Calculated properties

| compound | space group | case | theory | remark | result |
|---|---|---|---|---|---|
| Fe2MnPd | Cmmm | - | BLYP | not the ground state | net spin moment 2.34 Bohr magnetons per atom |
| AuCl7PbSn | P1 | - | r2SCAN | doubtful | electron effective mass 2.27 mₑ |
| In3N8Sc5 | Immm | - | r2SCAN | - | computed E_g 1.05 eV |
| F6LiTe | Fm-3m | - | r2SCAN | doubtful | ⟨d⟩ from the Li site to its 6 NNs 2.015 angstrom |
| In3Zn | Pm-3m | - | HSE06 | - | computed E_g 0.00 eV |
| CaCl6GeNa2 | R3 | ε_biax = -0.75% in the (0001) plane | r2SCAN | - | strain along the (0001) plane normal 0.867 % |
| Ba4O10Si3 | I4/mmm | - | MACE-MPA-0 (machine-learned potential) | without LO-TO splitting | maximum zone-center phonon frequency (no LO-TO splitting) 663 cm^-1 |
| zinc-blende CaSe | - | - | PBEsol | - | mean atomic volume 34.4 Å^3/atom |
| Br6CsV | C2/m | using the CsVCl6 cell parameters | PBEsol | - | wavenumber of the lowest-lying optical phonon at the Brillouin zone centre (negative if imaginary) 20.77 cm^-1 |
| FeNb2Ti2V | C2/m | - | PET-OMat-S (machine-learned potential) | - | Voigt–Reuss–Hill shear modulus 60.94 GPa; E_VRH 162.3 GPa; max. Γ phonon freq. (computed cell) 364.7 cm^-1; E_mix (ref. Ti2V3Fe and Ti2Nb3Fe, both R-3m) 19.26 meV atom⁻¹; ν_H 0.332; longitudinal wave velocity of the polycrystalline aggregate 6.048 km s⁻¹ |
| Cd2RuTi3 | P4/mmm | - | r2SCAN | - | net spin moment 0.03 Bohr magnetons per atom |
| CdPb3S2Se2 | R3m | - | PBEsol | - | mean atomic volume 25.4 Å^3/atom |
| MgSe4Te | P2/c | - | PET-OMat-S (machine-learned potential) | without LO-TO splitting | maximum zone-center phonon frequency (no LO-TO splitting) 261 cm^-1 |
| Br6Cu2Sn | R-3 | 4 GPa | HSE06+D3 | - | mean atomic volume 23.9 Å^3/atom |
| AsF5ORb2 | I4mm | - | HSE06 | - | computed smallest direct gap 5.476 eV |
| Hf2NbC3 | P-3m1 | +0.8% uniaxial strain along [0001] | r2SCAN | without LO-TO splitting | maximum zone-center phonon frequency (no LO-TO splitting) 645 cm^-1 |